First-principles data

In2Ga2AsSb3 (R-3m), -2.25% uniaxial strain along [0001] by GGA-PBEsol => computed band gap Eg 0.00 eV